{"compound": "O interstitial near the amorphous Al2O3/amorphous SiO2 interface", "system": "z = 0.9 Å into a-Al2O3 (z = 0 at interface 2), nearest bonded atoms 4 Al at q = +2 and 4 Al at q = -2", "method": "HSE06", "remark": "one site in one model; a metastable level; the glass itself may hold the carrier; the defect moves or rebonds away from this site; not converged with the cell's size; this method missed its lab check", "transition level above valence band of amorphous Al2O3 (+1/0) [eV]": 0.22, "transition level below conduction band of amorphous Al2O3 (+1/0) [eV]": 5.22, "transition level above valence band of amorphous SiO2 (+1/0) [eV]": 0.71, "transition level below conduction band of amorphous SiO2 (+1/0) [eV]": 6.77}